Crystal & Space group & Case & Functional & Mean distance to the nearest neighbour [Å] & Distance between the film's outermost nuclei [Å] & Shortest distance between two atoms [Å] \\
\hline
HfTiO4 & P21/c & (001) surface, 5.2 Å film & DFT-PBE & 1.866 & 4.108 & 1.800 \\